DFT results

* Ge3Se4 (110) surface [C2/m], 3.6 Å film: DFT-PBEsol (remark: doubtful) work function 4.67 eV
* AuCuGaSc [F-43m]: PET-OMAD-S (machine-learned potential) bulk modulus 114 GPa
* Ga2LaPd2Sc (10-10) surface [P-3m1], 15.4 Å film: vdW-DF density of states within about 0.2 eV of the Fermi level 0.826 states/eV per atom
* B4InSb5 [Cm], neutral antimony-site vacancy (next to 3 B), 30-atom cell: DFT-r2SCAN density of states within about 0.4 eV of the Fermi level 0.142 states/eV per atom
* Hf5N5Ti (100) surface [C2/m], 14.1 Å film: r²SCAN+SOC density of states within about 0.2 eV of the Fermi level 0.414 states/eV per atom
* CdHgOSe [Pca2_1], copper-on-mercury substitution, 1 in 8: SevenNet-0 (machine-learned potential) substitution energy -0.23 eV
* HgMgTe2 (100) surface [Pmn2_1], 6.9 Å film: HISS+SOC electron affinity 3.46 eV
* Rh2Si2Sm [Fmmm]: DFT-PBEsol density of states within about 0.4 eV of the Fermi level 1.750 states/eV per atom, spin polarisation near the Fermi level 77.71 %
* AuBaSbTe3 (010) surface [P2_1/m], 11.1 Å film: vdW-DF2 electron affinity 3.92 eV
* V4ZnAlC2 [P-6m2]: DFT-PBEsol bulk modulus 178 GPa
* AsMnOSc [P4/nmm], cadmium-on-scandium substitution, 1 in 8: DFT-r2SCAN (remark: doubtful: it includes the strain energy of another functional's geometry) substitution energy 4.72 eV
* Cs2GeSe4SnSr [Cm]: DFT (LDA) (remark: doubtful: it includes the strain energy of another functional's geometry) energy of formation -1.06 eV/atom